Calculated properties

Calculations on the HfO₂(111) (baddeleyite type)–Ir(111) interface with r²SCAN+rVV10 with HSE06 band edges yield a Schottky barrier height for electrons of 2.39 eV.

With r²SCAN+rVV10 with HSE06 band edges, we obtain for an Al(111) contact to In₄Se₃(010) (remark: this method failed a lab check: a barrier's change between two metals on one substrate) a Schottky barrier height for electrons of 0.215 eV and a Schottky barrier height for holes of 0.408 eV.

Calculations on NbSi₂ in contact with GaSb(001) with r²SCAN with HSE06 band edges (remark: this method failed a lab check: a barrier's change between two contacts on one III–V crystal; this method failed a lab check: a barrier's change between two nitrides or other such compounds on Si or Ge) yield a Schottky barrier height for electrons of 0.478 eV and a Schottky barrier height for holes of 0.0596 eV.

With r²SCAN+rVV10 with HSE06 band edges, we obtain for a TiW(110) [bcc (110)] contact to BP(110) (remark: this method failed a lab check: a barrier's change between two metals on one substrate) a Schottky barrier height for electrons of 0.957 eV and a Schottky barrier height for holes of 0.993 eV.

Calculations on a NbP(101) contact to cubic CdSe(110) with r²SCAN+rVV10 with HSE06 band edges (remark: this method failed a lab check: a barrier's change between two metals on one substrate) yield a Schottky barrier height for electrons of -0.317 eV and a Schottky barrier height for holes of 1.71 eV.

Calculations on a MoP(101̄0) contact to Na₂O(111) with r²SCAN+rVV10 with HSE06 band edges (remark: this method failed a lab check: a barrier's change between two metals on one substrate) yield a Schottky barrier height for electrons of 2.74 eV and a Schottky barrier height for holes of 0.852 eV.

Calculations on Fe(110) on Sb2O3(100) (valentinite structure) with r²SCAN+rVV10 with HSE06 band edges yield a Schottky barrier height for electrons of 1.03 eV.

Calculations on a body-centered cubic W(110) contact to Pb₃O₄(110) with r²SCAN+rVV10 with HSE06 band edges (remark: this method failed a lab check: a barrier's change between two metals on one substrate) yield a Schottky barrier height for electrons of 0.252 eV and a Schottky barrier height for holes of 1.49 eV.